vacant Si site on the Si-terminated (101) facet of WSi2 in the C11b structure, non-reconstructed surface, lowest-γ termination; RPBE (remark: not checked against measurements; this ideal face wouldn't be stable in equilibrium; may not be converged with the cell's size); effective formation energy, measured from the perfectly stoichiometric bulk crystal at 300 °C 1.95 eV
CaSi2(10-11) surface Si vacancy (R-3m, Ca/Si-terminated), non-reconstructed surface, lowest-γ termination; PBEsol (remark: not checked against measurements; may depend on the cell's size; this ideal face wouldn't be stable in equilibrium); effective formation energy, measured from the perfectly stoichiometric bulk crystal at 300 °C 0.39 eV
Al6Re [Cmcm], point defect Re_i; r²SCAN (remark: not checked against measurements); defect formation energy (effective), E_f^eff, for the on-stoichiometry crystal at 300 °C 2.77 eV
the Si adatom on Pd-terminated Fe2P-type Pd2Si(11-20), ideal cut, lowest-energy termination; PBEsol (remark: not checked against measurements; this ideal face wouldn't be stable in equilibrium; the crystal distorts easily, so it may depend on the cell); effective formation energy, measured from the perfectly stoichiometric bulk crystal at 300 °C 0.56 eV